At the r2SCAN level, ScAgSe<sub>2</sub> in C2/m, #12 shows a harmonic average of the effective mass of holes over crystal directions of 0.336 m_e and a total energy with respect to the P3m1 structure of -2.74 meV per atom. At the r2SCAN level, Sr<sub>2</sub>AuAsO<sub>6</sub> in C2/m, #12 ((010) biaxial strain, ε = +1.5%) shows a harmonic average of the effective mass of holes over crystal directions of 3.187 m_e, an energy difference ΔE with respect to the unstrained lattice of 3.704 meV per atom and an average in-plane stress (σ<sub>xx</sub> + σ<sub>yy</sub>)/2 (tensile > 0) of 3.213 GPa. According to PBEsol+D3(BJ), CH<sub>6</sub>BF<sub>4</sub>N<sub>3</sub> in R3m, #160 (remark: doubtful) has a harmonic average of the effective mass of holes over crystal directions of 3.342 m_e. At the mBJ level, InSiO3 in P-31m (-2% uniaxial strain along [1-100]) shows a harmonic average of the effective mass of holes over crystal directions of 1.266 m_e.